reaction Rh(acac)(cod)* → Rh(cyclo[CCH2CH2CHCHCH2CH2CH])(acac)* + H* on Rh(211) precovered with 5.6 Al per nm², 1.78 nm² cell, acac: acetylacetonate, cod: 1,5-cyclooctadiene
functional: rev-vdW-DF2
remark: this method missed its lab check on clean surfaces' barriers
E<sub>a</sub>,app (from the gas-phase reactant): -2.55 eV

adsorbed (CH<sub>3</sub>)<sub>3</sub>CNH<sub>2</sub> on Mo(110) with preadsorbed NH at 10.7 per nm², slab area 1.12 × 10⁻¹⁴ cm² per cell
functional: r²SCAN+rVV10//rev-vdW-DF2
remark: the same calculation in rev-vdW-DF2 missed its lab check on clean surfaces
ΔE<sub>ads</sub> (negative for stable adsorption): -0.76 eV
coverage-induced change in adsorption energy from the clean surface (positive if weaker): 0.73 eV